Hg4Mg2SeS5 (Cm) / rSCAN (remark: doubtful: it includes the strain energy of another functional's geometry) / ΔE_mix vs. Imm2 MgHg2S3 and Imm2 MgHg2Se3: 7.332 meV/atom
Hg4Mg2Se3S3 (P1) / rSCAN (remark: doubtful: it includes the strain energy of another functional's geometry) / ΔE_mix vs. Imm2 MgHg2S3 and Imm2 MgHg2Se3: -3.286 meV/atom